Computed values

Q: What does r2SCAN meta-GGA give for the Σ3 (112) symmetric tilt grain boundary about the [1-10] axis in CsCl-type RuAl, with P substituting for Ru (solute concentration per unit boundary area: 1.15 nm⁻²)?
A: The d_min(P-Ru) is 2.47 angstrom, the d_min(P-Al) is 2.56 angstrom, the Bader-analysis charge state of the phosphorus solute (negative = electrons gained) is -1.13 e and the normal expansion relative to the clean grain boundary is -0.01 angstrom.